DD-PBE0 on HSE06 geometries run on 4H-SiC, arsenic–magnesium complex (As_Si–Mg_Si), 4H polytype, charge 0, spin 1/2, on the quasi-cubic site of Si and the quasi-cubic site of Si, about C1 symmetry, nucleus: Si with 4 C at 1.85 to 1.89 Å, 1.85 Å from the atom with the most spin, the lower in isotropic coupling's size of 2 such (remark: the isotropic part lacks core polarization) finished: ²⁹Si isotropic hyperfine coupling constant = 26.2 MHz, silicon-29 dipolar hyperfine coupling constant (A∥ − A_iso)/2 = 0.50 MHz
HSE06 run on diamond cubic Si in Fd-3m, #227, tin–chromium complex (Sn_Si–Cr_i), charge +1, spin 5/2, about C2v symmetry, nucleus: Si with 4 Si at 2.34 to 2.36 Å, 4.54 Å from the atom with the most spin, mean of 4 alike (remark: the isotropic part lacks core polarization) finished: ²⁹Si isotropic hyperfine coupling constant = -2.52 MHz, silicon-29 dipolar hyperfine coupling constant (A∥ − A_iso)/2 = -0.21 MHz